Simulation summary

| formula | system | functional | remark | isotropic ³³S hyperfine constant [MHz] | ³³S anisotropic hf interaction constant b (A_parallel = a_iso + 2b) [MHz] |
|---|---|---|---|---|---|
| monoclinic HfO2 | S–S defect pair (SO–SO), charge +1, spin 1/2, on the O site with 3 Hf at a mean 2.08 Å and the O site with 3 Hf at a mean 2.08 Å, about C1 symmetry, nucleus: S with 3 Hf at 2.42 to 2.60 Å, 1 S at 2.54 Å and 4 O at 2.60 to 2.78 Å, part of the defect and with the most spin | r2SCAN on HSE06 geometries | this charge is never the stable one; the isotropic part lacks core polarization | 45.2 | 51.9 |